Simulation summary

With r2SCAN, we obtain for Sc7NaC6 in #1 (intermediate pair) (remark: doubtful: it includes the strain energy of another functional's geometry) a pair binding energy (negative = bound) of 0.169 eV. Calculations on the (110) surface of SrCaAuAl in Amm2 (9.4 Å film) with r2SCAN yield a N(E) within ~0.2 eV of E_F of 0.753 states/eV per atom. Calculations on Al3Ta2(100) surface in #43 (t_film = 9.1 Å) with LDA yield a WF of 4.38 eV. With r2SCAN, we obtain for AlSr(11-20) surface in #166 (t_film = 11.2 Å) a calculated electronic band gap of 0.00 eV.